First-principles data

* Re4Os5B (space group P-6m2): DFT (LDA) volume 13.2 Å^3/atom